Simulation summary

Crystal	Symmetry	Method	Result
Sc11Pd4Zn9 intermetallic	Cmmm, no. 65	r²SCAN	mean Bader charge (Sc) 1.50 e; mean Bader charge (Pd) -1.58 e; mean Bader charge (Zn) -1.13 e
C8H12I2Se	C2/c, no. 15	r²SCAN+rVV10	mean Bader charge (C) -0.05 e; mean Bader charge (H) 0.04 e; mean Bader charge (Se) 0.12 e; mean Bader charge (I) -0.08 e